Computed values

Q: What does DFT-HSE06 give for molybdenum substituting for tin in rutile tin(IV) oxide (remark: further charges may be stable)?
A: The PL FWHM (300 K, electron capture, initial charge +2) is 0.63 eV.